- SrWF6 (P-1): r2SCAN+U vibrational free energy (50 K) 48 meV/atom, vibrational free energy (100 K) 44 meV/atom, vibrational free energy (200 K) 29 meV/atom, vibrational free energy (298 K) 4 meV/atom, vibrational free energy (600 K) -110 meV/atom, vibrational free energy (1000 K) -320 meV/atom
- monoclinic MgBa2Si2O7, 600 K: r²SCAN median free path (heat carriers) 11 nm, median speed (heat carriers) 2.7 km/s, median lifetime (heat carriers) 4.3 ps